{"formula": "gaseous Ti(MeCp)I3⁻", "case": "doublet, anion of: triiodo(methylcyclopentadienyl)titanium", "xc": "ωB97X-D3(BJ)", "lowest Hirshfeld spin population on a single I atom": 0.03, "highest iodine atomic spin population (Hirshfeld)": 0.04}
{"formula": "gaseous SiClI3⁻", "case": "doublet, anion of: chlorotriiodosilane", "xc": "ωB97X-D3(BJ)", "lowest Hirshfeld spin population on a single I atom": 0.08, "highest iodine atomic spin population (Hirshfeld)": 0.27}